We ran r²SCAN on r²SCAN+rVV10 geometries on a C atom (in C2F3O2; bonded to 3 F and C) of the adsorbed product of the step OH* + CF3COOH → O2CCF3* + H2O on am-SiO2 with a surface OH concentration of 4.1 per nm² (coverage 0.69 per nm²) (remark: one small patch, and a learned potential made the glass; the surface is metastable, as it has a lower form; the product may have lower forms) and found that its Bader atomic charge q(C) in the electronic ground state is 1.93 e, its QTAIM charge of C in the presence of the core hole, including the hole's charge is 0.95 e and its increase in the adsorbate's Bader electron population with the core hole (an overestimate of the charge transfer) is 0.08.